* amorphous SiO2 with 4.1 Si-CH3 groups/nm², C atom (in C4H10Al; bonded to 3 H and C; one of 2 alike) of reacted AlEt3 (split into C4H10Al (on O) and C2H5 (on Si)), coverage 0.69 per nm²: HSE06 ΔSCF on r2SCAN+rVV10 geometries (remark: its lab check passed, but had no case like this; one small patch, and a learned potential made the glass; other products may be lower) carbon 1s ionisation energy referred to the adsorbate-free surface's vacuum level after calibration against a single measured line 290.22 eV